| Compound | Case | Theory | Remark | Activation barrier from the adsorbed reactant [eV] |
|---|---|---|---|---|
| the reaction Ta(NH3)I5* → TaI5* + NH3* on N-terminated ε-TaN(10-11) | - | r2SCAN+rVV10//rev-vdW-DF2 | the same calculation in rev-vdW-DF2 missed its lab check; the path may rise further; only an estimate, as no saddle converged; a reactant or product has no intact minimum; further bonds break past the saddle | 0.02 |
| CH3CH(CH3)OH(a) → CH3C(CH3)OH(a) + H(a) on the Rh(111) surface with a preadsorbed chlorine density of 6.0 atoms/nm² | periodic surface cell of 1.01 square nanometres | optB88-vdW//rev-vdW-DF2 | the same calculation in rev-vdW-DF2 missed its lab check on clean surfaces' barriers; the barrier may be too high, as the path starts above the reactants' lowest state; the barrier may be too low, as DFT didn't follow the whole path | 1.07 |